Computed values

Calculations on the reaction Cl* → Cl(g) (desorption of a radical) at a surface Ga atom at the trench's edge on otherwise clean GaAs(001) with the β2(2×4) reconstruction (an adjacent As free of adsorbates, cell area 2.55 nm²) with r2SCAN+rVV10 (remark: a carrier lies partly on the slab's underside) yield a length of the Ga-Cl bond before it breaks of 2.20 Å.